Calculated properties

- clean Co(0001), surface Co atom (bonded to 9 Co, and to Ga of the adsorbate; level with the adsorbate-free surface's top heavy atom; one of 3 alike) beside reacted GaCl3 (split into ClGa (on Co) and 2 × Cl (on Co)), 1.19 nm⁻² coverage: r²SCAN ΔSCF on r²SCAN+rVV10 geometries (remark: its lab check passed, but had no case like this; other products may be lower; about the mean of a spin-split line) binding energy offset of the cobalt 2p3/2 photoemission peak from the substrate's own peak -0.07 eV, initial-state Co 2p3/2 chemical shift referenced to the substrate signal -0.13 eV, relaxation contribution to the Co 2p3/2 chemical shift with respect to the substrate peak 0.06 eV